Computed values

- gaseous Hf(OMe)3(OSiMe3), name: trimethoxo(trimethylsiloxo)hafnium: ωB97M-V//ωB97X-D3(BJ) ΔE for cation relaxation from the neutral equilibrium structure -0.86 eV
- gaseous Mo(CO)5(thf), name: pentacarbonyl(tetrahydrofuran)molybdenum: ωB97M-V//ωB97X-D3(BJ) ΔE for cation relaxation from the neutral equilibrium structure -0.38 eV, E_anion(relaxed, weakly bound fragments) − E_anion(neutral geometry) -0.70 eV